Within HSE06+D3, CrCl2 [C2/m] is found to have a max. atomic moment of 3.43 Bohr magnetons, a Js of 0.00 T and an energy of the lowest non-ferromagnetic order relative to the ferromagnetic state of -22 meV per magnetic atom. Experimentally, CrCl2 (Pnnm) has an ordered moment of 3.68 μB (for Cr, 4.2 K). Within r2SCAN, CrMn2SnC [P4/mmm] is found to have a max. atomic moment of 3.14 Bohr magnetons, a Js of 0.00 T, an unsigned degree of spin polarisation at EF of 0.0 % and an energy of the lowest non-ferromagnetic order relative to the ferromagnetic state of -73 meV per magnetic atom. VCr2C2 [Cmcm] was studied in r2SCAN, where its max. atomic moment equals 1.83 Bohr magnetons, its Js equals 0.00 T, its unsigned degree of spin polarisation at EF equals 0.0 % and its energy of the lowest non-ferromagnetic order relative to the ferromagnetic state equals -117 meV per magnetic atom. TaAsS2 [R-3m] was studied in r2SCAN (remark: the magnetic order is undecided), where its max. atomic moment equals 0.32 Bohr magnetons, its Js equals 0.09 T, its unsigned degree of spin polarisation at EF equals 61 % and its energy of the lowest non-ferromagnetic order relative to the ferromagnetic state equals 0.0 meV per magnetic atom. Ta5Ga3 [P63/mcm] was studied in r2SCAN (remark: the magnetic order is undecided), where its max. atomic moment equals 0.06 Bohr magnetons, its Js equals 0.03 T, its unsigned degree of spin polarisation at EF equals 15 % and its energy of the lowest non-ferromagnetic order relative to the ferromagnetic state equals 0.0 meV per magnetic atom. Ni6InSb [Fm-3m] was studied in r2SCAN (remark: the magnetic order is undecided), where its max. atomic moment equals 0.06 Bohr magnetons, its Js equals 0.03 T, its unsigned degree of spin polarisation at EF equals 41 % and its energy of the lowest non-ferromagnetic order relative to the ferromagnetic state equals 0.2 meV per magnetic atom. CuPdO2 [Pmmm] was studied in r2SCAN, where its max. atomic moment equals 0.51 Bohr magnetons, its Js equals 0.00 T, its unsigned degree of spin polarisation at EF equals 0.0 % and its energy of the lowest non-ferromagnetic order relative to the ferromagnetic state equals -31.6 meV per magnetic atom. Within r2SCAN+U, Pb3NiF4 [P-43m] (remark: the magnetic order is undecided) is found to have a max. atomic moment of 0.11 Bohr magnetons, a Js of 0.01 T, an unsigned degree of spin polarisation at EF of 4 % and an energy of the lowest non-ferromagnetic order relative to the ferromagnetic state of 0.0 meV per magnetic atom. Sc2MnRh5B2 [P4/mbm] was studied in r2SCAN (remark: the magnetic order is undecided), where its max. atomic moment equals 3.89 Bohr magnetons, its Js equals 0.37 T, its unsigned degree of spin polarisation at EF equals 27 % and its energy of the lowest non-ferromagnetic order relative to the ferromagnetic state equals 0.0 meV per magnetic atom. Within r2SCAN, EuRh6Sb4 [P-6m2] (remark: the magnetic order is undecided) is found to have a max. atomic moment of 6.78 Bohr magnetons, a Js of 0.00 T, an unsigned degree of spin polarisation at EF of 0.0 % and an energy of the lowest non-ferromagnetic order relative to the ferromagnetic state of -3 meV per magnetic atom. KYb3Si5 [Cmcm] was studied in r2SCAN+rVV10 (remark: the magnetic order is undecided), where its max. atomic moment equals 0.25 Bohr magnetons, its Js equals 0.00 T, its unsigned degree of spin polarisation at EF equals 0.0 % and its energy of the lowest non-ferromagnetic order relative to the ferromagnetic state equals -3 meV per magnetic atom. LiCrVO4 [Imma] was studied in r2SCAN+U (remark: the magnetic order is undecided), where its max. atomic moment equals 2.41 Bohr magnetons, its Js equals 0.00 T and its energy of the lowest non-ferromagnetic order relative to the ferromagnetic state equals -16 meV per magnetic atom. NiRhIr2 [I-4m2] was studied in r2SCAN (remark: the magnetic order is undecided), where its max. atomic moment equals 0.71 Bohr magnetons, its Js equals 0.26 T, its unsigned degree of spin polarisation at EF equals 12 % and its energy of the lowest non-ferromagnetic order relative to the ferromagnetic state equals 1 meV per magnetic atom. Within r2SCAN, FeCoGa2 [I4/mmm] is found to have a max. atomic moment of 2.28 Bohr magnetons, a Js of 0.00 T and an unsigned degree of spin polarisation at EF of 0.0 %. Within PBE, Ce4Rh3 [I-43d] is found to have a max. atomic moment of 0.44 Bohr magnetons, a Js of 0.15 T, an unsigned degree of spin polarisation at EF of 37 % and an energy of the lowest non-ferromagnetic order relative to the ferromagnetic state of 1 meV per magnetic atom. Within r2SCAN, NbCo2Ni [P4/mmm] is found to have a max. atomic moment of 0.68 Bohr magnetons, a Js of 0.22 T, an unsigned degree of spin polarisation at EF of 78 % and an energy of the lowest non-ferromagnetic order relative to the ferromagnetic state of 54.4 meV per magnetic atom.